With r²SCAN, we obtain for O$_{N}$ in hexagonal potassium nitride (K$_{3}$N) [P6$_{3}$/mcm] (1 of 6 replaced) an a of 7.749 angstrom, a length of lattice vector c of 7.212 angstrom, a mean distance between the dopant and its 6 nearest neighbours of 2.611 angstrom and a relative change in mean atomic volume of 0.343 %. Calculations on the (001) surface of RhTaO4 [P2/c] (7.7 Å film) with BEEF-vdW yield an electron affinity (EA) of 5.88 eV. Calculations on Pb$_{Bi}$ in a sheet of Bi$_{2}$Sb$_{2}$S$_{3}$Te$_{3}$ (1 of 4 replaced) with HSE (remark: doubtful) yield a calculated largest spacing between adjacent energy levels near the Fermi level of 0.781 eV, a net μ$_{spin}$ per cell of 1 μB and a largest atomic spin magnetic moment of 0.188 μB. With GGA-PBEsol, we obtain for Zr$_{Ca}$ in monoclinic CaRuZn [C2/m] (1 of 12 replaced) an energy of substitution of -0.21 eV. Calculations on In$_{Sn}$ (site 3 of 3) in trigonal TiSn$_{3}$S$_{6}$Se$_{2}$ [P3m1] (1 of 12 replaced) with DFT-LDA (remark: doubtful: the moment doesn't fit the electron count, so bands are partly filled on this k-mesh) yield a net μ$_{spin}$ per cell of 0.560 μB and a largest atomic spin magnetic moment of 0.091 μB. With GGA-PBEsol, we obtain for Cr substituting for V in AlB2-type VB2 [P6/mmm] (1 in 8) a DOS within ~0.4 eV of E$_{F}$ of 0.403 states/eV per atom. Calculations on tetragonal Hf$_{3}$Ti$_{4}$N$_{7}$ [I4mm] with GGA-PBEsol yield an E$_{f}$ of -1.87 eV per atom. With HSE, we obtain for Fe$_{Ni}$ in tetragonal PdNiGe [P4/nmm] (with 12.5% iron) a DOS within ~0.4 eV of E$_{F}$ of 0.210 states/eV per atom. With r²SCAN, we obtain for the (11$\bar{2}$0) face of trigonal V$_{2}$PdAgS$_{4}$ [P$\bar{3}$m1] (d$_{slab}$ = 7.8 Å) (remark: doubtful) a surface energy γ of 0.96 J m⁻². With GGA-PBEsol, we obtain for the (110) face of tetragonal Zr$_{2}$MoCu [P4/mmm] (d$_{slab}$ = 9.4 Å) a DOS within ~0.2 eV of E$_{F}$ of 1.013 states/eV per atom. Calculations on monoclinic Au$_{5}$Sn$_{2}$Sb$_{2}$ [C2/m] with HSE yield a calculated bandgap energy of 0.00 eV. With HSE, we obtain for O$_{H}$ in cubic LiNiH$_{3}$ [Pm$\bar{3}$m] (1 of 24 replaced) a DOS within ~0.4 eV of E$_{F}$ of 0.130 states/eV per atom. With r²SCAN, we obtain for neutral Vac$_{Ga}$ in tetragonal ScV$_{2}$Ga$_{4}$ [I4/mmm] (relative to the pure elements, supercell of 28 atoms) a defect formation enthalpy ΔH$_{f}$ of 2.46 eV. With SCAN, we obtain for Ta2OsRu [C2] a calculated bandgap energy of 0.00 eV. With WC, we obtain for In$_{Mg}$ in tetragonal MgRh$_{2}$Si [P4/mmm] (1 of 8 replaced) a DOS within ~0.4 eV of E$_{F}$ of 0.311 states/eV per atom. With HSE, we obtain for Fr2RbSb [P63/mmc] a calculated minimum direct energy gap of 0.500 eV.